rhombohedral LiMn₃H₆Se₈O₂₄ (R3̄, #148) was studied in r2SCAN+U, where its rms displacement at 298 K (Li, c) equals 0.153 Å, its rms displacement at 298 K (Li, perpendicular to c) equals 0.138 Å, its rms displacement at 298 K (Mn, c) equals 0.098 Å, its rms displacement at 298 K (Mn, perpendicular to c) equals 0.089 Å, its rms displacement at 298 K (H, c) equals 0.175 Å and its rms displacement at 298 K (H, perpendicular to c) equals 0.159 Å.

tetragonal FeCu₂SiSe₄ (I4̄2m, #121) (at 300 kelvin) was studied in r2SCAN meta-GGA, where its median free path (heat carriers) equals 130 nm, its median speed (heat carriers) equals 2.3 km/s and its median lifetime (heat carriers) equals 54 ps.

rhombohedral Ca₆N₂Te₃ (R3̄c, #167) was studied in r2SCAN+rVV10, where its mean on site force constant (Ca) equals 95 N/m, its mean on site force constant (N) equals 127 N/m and its mean on site force constant (Te) equals 73 N/m.

Within r2SCAN+rVV10, PbCl2-type BaBrCl (Pnma) (at 300 K) is found to have a frequency below which heat is carried in 100 nm grains (50%) of 32 cm-1 and a frequency below which heat is carried in 100 nm grains (90%) of 93 cm-1.

Within r2SCAN+U, monoclinic Mn₄Y₃CaO₁₂ (Pm, #6) is found to have a mean phonon frequency (Ca) of 219 cm-1, a mean phonon frequency (Y) of 178 cm-1, a mean phonon frequency (Mn) of 300 cm-1 and a mean phonon frequency (O) of 388 cm-1.

weberite (AlMgNa₂F₇) was studied in r2SCAN meta-GGA, where its nearest neighbours (Al–F) equals 1.79 Å, its nearest neighbours (Mg–F) equals 1.94 Å and its nearest neighbours (Na–F) equals 2.21 Å.

K2Se2O7 (C2/c) was studied in r2SCAN meta-GGA (remark: without LO-TO splitting), where its highest zone-center phonon frequency equals 964 cm-1.

triclinic MnCa₂N₃ (P1̄, #2) (at 300 kelvin) was studied in r2SCAN meta-GGA, where its frequency below which heat is carried (50%) equals 83 cm-1 and its frequency below which heat is carried (90%) equals 239 cm-1.

RbBO2 (R-3c) was studied in r2SCAN meta-GGA, where its strongest infrared line equals 1418 cm-1, its strongest infrared line's intensity equals 1094 km/mol, its total infrared intensity equals 2405 km/mol and its highest polar longitudinal frequency equals 1495 cm-1.

orthorhombic TaCu₂RbTe₄ (Ama2, #40) was studied in r2SCAN and r2SCAN+rVV10, where its highest polar longitudinal frequency equals 233 cm-1.

Within r2SCAN meta-GGA, hexagonal Au₁₅Pd (P6̄m2, #187) is found to have a rms displacement at 298 K (Pd, c) of 0.103 Å, a rms displacement at 298 K (Pd, perpendicular to c) of 0.097 Å, a rms displacement at 298 K (Au, c) of 0.107 Å and a rms displacement at 298 K (Au, perpendicular to c) of 0.099 Å.

Within r2SCAN meta-GGA, trigonal GaInCu₂O₄ (P3̄m1, #164) is found to have a highest polar longitudinal frequency of 734 cm-1.

Within r2SCAN+SOC, holes in half-Heusler ErAuSn (F-43m) (remark: The undoped crystal's own electrons and holes change the coefficient by 10 μV/K or more up to 10²⁰ per cm³ at 300 K, up to 10²⁰ at 600 K and up to 10²⁰ at 900 K, and the second set's often at heavier doping and lower temperature too. Those values, of which some even have their sign reversed, hang on the overlap, and on giving electrons and holes the same relaxation time. r2SCAN can close a real gap. In the DFT code and without spin-orbit coupling, HSE06 gives these bands a gap of 0.20 eV) is found to have a Seebeck coefficient at 900 K (doping 1e+18 per cm³) of -41 μV/K, a Seebeck coefficient at 900 K (doping 1e+19 per cm³) of -36 μV/K, a Seebeck coefficient at 900 K (doping 1e+20 per cm³) of 13 μV/K and a Seebeck coefficient at 900 K (doping 1e+21 per cm³) of 69 μV/K.

hexagonal Li₈SiO₆ (P6₃cm, #185) was studied in r2SCAN meta-GGA (remark: signs depend on the cell's orientation), where its piezoelectric strain coefficient (d15) equals -0.8 pC/N, its piezoelectric strain coefficient (d31) equals -0.4 pC/N and its piezoelectric strain coefficient (d33) equals -0.6 pC/N.

cubic SrRuO3 (Pm-3m) was studied in r2SCAN meta-GGA, where its strongest Raman line efficiency equals 0 ×10⁻⁹ per cm per sr and its total Raman efficiency equals 0 ×10⁻⁹ per cm per sr.

Within r2SCAN meta-GGA, orthorhombic RhTiAs (Pnma, #62) is found to have a vibrational free energy (50 K) of 35 meV/atom, a vibrational free energy (100 K) of 33 meV/atom, a vibrational free energy (200 K) of 17 meV/atom, a vibrational free energy (298 K) of -9 meV/atom, a vibrational free energy (600 K) of -131 meV/atom and a vibrational free energy (1000 K) of -351 meV/atom.

Within r2SCAN+SOC, holes in Sc2S3 (Fddd) is found to have a highest power factor over relaxation time (300 K) of 8.2 ×10¹⁰ W/(m K² s), a highest power factor over relaxation time (600 K) of 23 ×10¹⁰ W/(m K² s) and a highest power factor over relaxation time (900 K) of 36 ×10¹⁰ W/(m K² s).

Electrons in BaMg2Bi2 (P-3m1) was studied in HSE06+SOC, where its Seebeck coefficient at 900 K (doping 1e+18 per cm³) equals -155 μV/K, its Seebeck coefficient at 900 K (doping 1e+19 per cm³) equals -416 μV/K, its Seebeck coefficient at 900 K (doping 1e+20 per cm³) equals -266 μV/K and its Seebeck coefficient at 900 K (doping 1e+21 per cm³) equals -103 μV/K.

Within r2SCAN meta-GGA, hexagonal Al₂SrP₂ (P6₃/mmc, #194) (at 600 kelvin) is found to have a frequency below which heat is carried in 100 nm grains (50%) of 109 cm-1 and a frequency below which heat is carried in 100 nm grains (90%) of 256 cm-1.

orthorhombic Ga₄CaBaO₈ (Imm2, #44) (at 300 kelvin) was studied in r2SCAN meta-GGA, where its lattice thermal conductivity (a) equals 2.6 W/(m K), its lattice thermal conductivity (b) equals 2.6 W/(m K) and its lattice thermal conductivity (c) equals 2.8 W/(m K).

RbAg3S2 (C2/m) was studied in r2SCAN meta-GGA, where its static dielectric constant equals 13.1.

Pd5Se4 (P21/c) was studied in DFT (PBEsol), where its plasma energy equals 2.8 eV, its root mean square Fermi speed equals 0.38 ×10⁶ m/s, its coupling weighted logarithmic mean phonon energy equals 13 meV, its coupling weighted root mean square phonon energy equals 16 meV, its lambda times mean square phonon energy equals 70 meV² and its phonon energy below which half of lambda lies equals 12 meV.

tetragonal InGe₂TaO₈ (I4̄m2, #119) was studied in r2SCAN meta-GGA, where its band gap's slope at 300 K equals -0.89 meV/K, its band gap's zero point shift equals -554 meV, its band gap's shift at 300 K equals -698 meV, its band gap's change from 0 to 300 K equals -144 meV and its mean electronic permittivity equals 4.30.

vacancy-ordered double perovskite Cs2PtBr6 (Fm-3m) (at 300 K) was studied in r2SCAN+rVV10, where its median free path (heat carriers) equals 12 nm, its median speed (heat carriers) equals 1.3 km/s and its median lifetime (heat carriers) equals 8.7 ps.

Within r2SCAN meta-GGA, rhombohedral NbScMg₂O₆ (R3, #146) is found to have a powder d of 4.66 pm/V, a largest d with pump and harmonic polarised alike of 9.92 pm/V and a Miller ratio of 0.143 pm/V.

Within r2SCAN+U, tetragonal MnF₄ (I4₁/a, #88) (at 300 kelvin) is found to have a lattice thermal conductivity within one 100 nm grain (a) of 2.5 W/(m K), a lattice thermal conductivity within one 100 nm grain (b) of 2.5 W/(m K) and a lattice thermal conductivity within one 100 nm grain (c) of 0.74 W/(m K).

Fe2C (Pnnm) was studied in r2SCAN meta-GGA, where its mean phonon frequency (Fe) equals 226 cm-1 and its mean phonon frequency (C) equals 567 cm-1.

Within r2SCAN+rVV10, monoclinic Sb₂S₃ (P2₁/c, #14) (remark: without LO-TO splitting) is found to have a highest zone-center phonon frequency of 350 cm-1.

rhombohedral Zr₂Na₄Si₃O₁₂ (R3̄c, #167) was studied in r2SCAN meta-GGA, where its rms displacement along one axis at 298 K (Na) equals 0.163 Å, its rms displacement along one axis at 298 K (Zr) equals 0.064 Å, its rms displacement along one axis at 298 K (Si) equals 0.075 Å and its rms displacement along one axis at 298 K (O) equals 0.120 Å.

rhombohedral LaRbS₂ (R3̄m, #166) was studied in r2SCAN+rVV10 (remark: without LO-TO splitting), where its highest zone-center phonon frequency equals 246 cm-1.

tetragonal NaCsTe (P4/nmm, #129) was studied in r2SCAN and r2SCAN+rVV10, where its electronic permittivity equals 3.97, its ionic permittivity equals 3.50, its refractive index equals 1.99, its birefringence equals 0.023, its reflectance below the gap equals 0.110 and its electronic polarisability equals 14.1 Å³ per formula unit.

Within r2SCAN meta-GGA, tetragonal Ag₃YCa₂ (P4/mmm, #123) is found to have an electron phonon coupling lambda of 0.36, a three lowest branches share of lambda of 30 %, a superconducting temperature of 0.00 K, a superconducting temperature anisotropic of 0.00 K, a Sommerfeld coefficient with phonon enhancement of 14 mJ/(K² mol of formula units) and a states of both spins at Fermi level of 0.74 per eV per atom.